formula; symmetry; case; theory; remark; spin-up minus spin-down p occupation in the atom's PAW sphere [electrons]
baddeleyite-type HfO₂; -; S-Y pair (S_O–Y_Hf), charge 0, spin 1/2, on the O site with 3 Hf at a mean 2.08 Å, about C1 symmetry, nucleus: O with 3 Hf at 2.06 to 2.24 Å and 1 S at 2.35 Å, 2.35 Å from the atom with the most spin; HSE; this charge is never the stable one; 0.242
corundum (Al₂O₃); -; Hg-for-Al substitution (Hg_Al), charge +1, spin 1, about C3 symmetry, nucleus: O with 4 Al at 1.84 to 2.01 Å, 4.2 Å from the atom with the most spin, mean of 3 alike; HSE; -; 0.019
AlN; -; C-C pair (C_N–C_N), charge +1, spin 1/2, about Cs symmetry, nucleus: N with 4 Al at 1.88 to 1.90 Å, 3.23 Å from the atom with the most spin, mean of 2 alike; HSE; this charge is never the stable one; 0.014
MgO; Fm-3m; Li on Mg's site next to Na on Mg's site, charge -1, spin 1/2, about Cs symmetry, nucleus: O with 6 Mg at 2.11 to 2.17 Å, 2.7 Å from the atom with the most spin; HSE; HSE06, which gave the structure, may spread the hole too far; 0.123
monoclinic ZrO2; P21/c; Al on Zr's site next to Ta on Zr's site, charge +1, spin 1/2, about C1 symmetry, nucleus: O with 3 Zr at 2.04 to 2.19 Å, 2.78 Å from the atom with the most spin; HSE; a lower, rearranged state exists; 0.034
beta-Ga₂O₃; C2/m, no. 12; Li-N pair (Li_Ga–N_O), charge 0, spin 1/2, on the O site with 3 Ga at a mean 1.91 Å and the Ga site with 6 O at a mean 2.00 Å, about C1 symmetry, nucleus: O with 1 N at 1.36 Å and 1 Ga at 1.96 Å, 1.36 Å from the atom with the most spin; HSE; -; 0.178
h-BN; -; Al-B pair (Al_B–B_N), at the measured lattice, charge +1, spin 1/2, about Cs symmetry, nucleus: N with 3 B at 1.51 Å and 1 Al at 1.99 Å, 3.87 Å from the atom with the most spin; HSE; -; 0.007
HfSiO4; I41/amd; Cu on Hf's site, charge 0, spin 3/2, about Cs symmetry, nucleus: O with 1 Si at 1.63 Å, 1 Cu at 1.98 Å and 1 Hf at 2.27 Å, 1.98 Å from the atom with the most spin; HSE; "a lower, rearranged state exists; the ground state is unsure"; 0.104
HfZrO4; Pc; N on O's site next to Si on Hf's site, polar orthorhombic phase, Hf and Zr in alternate (001) planes, charge +2, spin 1/2, on the O site with 2 Hf and 2 Zr at a mean 2.19 Å, about C1 symmetry, nucleus: O with 1 N at 1.36 Å, 1 Zr at 2.15 Å and 1 Hf at 2.24 Å, 1.36 Å from the atom with the most spin; HSE; -; 0.162
wurtzite ZnO; P63mc; Cu on Zn's site next to Li on Zn's site, charge 0, spin 1, about Cs symmetry, nucleus: O with 1 Cu at 1.92 Å and 3 Zn at 1.98 to 2.00 Å, 1.92 Å from the atom with the most spin; HSE; -; 0.081
cubic Y2O3; Ia-3; Ca on Y's site next to Zr on Y's site, charge -1, spin 1/2, on the Y site with 6 O at a mean 2.28 Å and the Y site with 6 O at a mean 2.28 Å, about C1 symmetry, nucleus: O with 1 Zr at 2.17 Å, 2 Y at 2.26 to 2.35 Å and 1 Ca at 2.44 Å, 2.17 Å from the atom with the most spin; HSE; -; 0.007
α-quartz SiO2; P3221; Hf on Si's site next to Mg on Si's site, charge -1, spin 1/2, about C1 symmetry, nucleus: O with 1 Si at 1.58 Å and 1 Mg at 1.88 Å, 2.41 Å from the atom with the most spin; HSE; HSE06, which gave the structure, may spread the hole too far; 0.156